When Ag incorporated on the In sublattice (Ag_In) (site 2 of 3) in La₂RhIn₈ (#123) (12.5% Ag-doped) is calculated with rVV10 (remark: doubtful: the average over energy may be far from the value at the Fermi level itself, and can even change the other way), the mean density of states in a window of roughly ±0.4 eV centred on E_F is 0.505 states/eV per atom.